When Mn₃Fe (No. 223) is calculated with r²SCAN, the site magnetic moment (max.) is 3.29 Bohr magnetons, the saturation magnetisation μ_0M_s is 0.00 T, the magnitude of the spin polarization at the Fermi level is 0.00 % and the magnetic energy difference ΔE = E_other − EFM (lowest-energy other order) is -233 meV per magnetic atom.
We ran r2SCAN+U on vanadium dioxide(M) (remark: the magnetic order is undecided) and found that its site magnetic moment (max.) is 0.82 Bohr magnetons, its saturation magnetisation μ_0M_s is 0.39 T and its magnetic energy difference ΔE = E_other − EFM (lowest-energy other order) is 0.0 meV per magnetic atom.
When SrFe₂O₄ (No. 14) is calculated with r²SCAN, the site magnetic moment (max.) is 3.49 Bohr magnetons, the saturation magnetisation μ_0M_s is 0.00 T and the magnetic energy difference ΔE = E_other − EFM (lowest-energy other order) is -433 meV per magnetic atom.
When WFe5Al2 (R-3m) is calculated with revTPSS (remark: the magnetic order is undecided), the site magnetic moment (max.) is 2.67 Bohr magnetons, the saturation magnetisation μ_0M_s is 0.50 T, the magnitude of the spin polarization at the Fermi level is 92 % and the magnetic energy difference ΔE = E_other − EFM (lowest-energy other order) is 5 meV per magnetic atom.
When NaMoO₂ (No. 186) is calculated with r2SCAN+U, the site magnetic moment (max.) is 1.75 Bohr magnetons, the saturation magnetisation μ_0M_s is 0.00 T and the magnetic energy difference ΔE = E_other − EFM (lowest-energy other order) is -159 meV per magnetic atom.
When Sr₃FeWMoO₉ (No. 99) is calculated with r²SCAN, the site magnetic moment (max.) is 3.66 Bohr magnetons, the saturation magnetisation μ_0M_s is 0.00 T, the magnitude of the spin polarization at the Fermi level is 0.00 % and the magnetic energy difference ΔE = E_other − EFM (lowest-energy other order) is -145 meV per magnetic atom.
When cerium oxyselenide (No. 164) is calculated with r²SCAN, the site magnetic moment (max.) is 0.90 Bohr magnetons, the saturation magnetisation μ_0M_s is 0.00 T and the magnetic energy difference ΔE = E_other − EFM (lowest-energy other order) is -4 meV per magnetic atom.
We ran r2SCAN+U+rVV10 on Ag₄Ni₃O₈ (No. 12) and found that its site magnetic moment (max.) is 1.03 Bohr magnetons, its saturation magnetisation μ_0M_s is 0.00 T and its magnitude of the spin polarization at the Fermi level is 73 %.